Simulation summary

Formula, System, Theory, Remark, Intensity-weighted harmonic frequency ΣI_iω_i/ΣI_i [cm⁻¹]
amorphous SiO2 with 4.1 OH/nm², "band of the O-H stretch of hydrogen-bonded OH bonded to Si (the higher in wavenumber of 2 such; 2 modes per cell), computational cell 1.5 nm² in area", rev-vdW-DF2, "such values missed their lab check in r2SCAN+rVV10; one small patch, and a learned potential made the glass", 3450